Sr3CaIr2Rh6 (R3m, no. 160) by GGA-PBEsol -> heat of formation -0.25 eV/atom
Pd5AuAs (P4/mmm, no. 123), neutral vacant Pd site (Va_Pd) (11-fold site), 28-atom host supercell, chemical potentials taken from the elemental phases by HSE06 (remark: doubtful: it includes the strain energy of another functional's geometry) -> formation enthalpy 1.36 eV
delafossite PdCoO2 (R-3m, no. 166), Fe-for-Pd substitution (Fe_Pd), 1/7 substitution by GGA-PBEsol -> D(E) averaged from about 0.4 eV below to about 0.4 eV above E_F 0.382 states/eV per atom, spin polarization P close to the Fermi level -18.51 %, total spin magnetic moment of the cell 3.297 μ_B, largest atomic spin magnetic moment 2.883 μ_B
Sn2PbSi3C4Ge2 (P1) by GGA-PBEsol -> V/N 16.7 Å³ per atom